r2SCAN predicts that a (100)-oriented Co1 Hf2 P1 surface (P2_1/m) (non-spin-polarized) has a surface energy of 1.9 J/m2. r2SCAN predicts that BiIn7V8O28 (C2) has a bulk modulus of 126 GPa.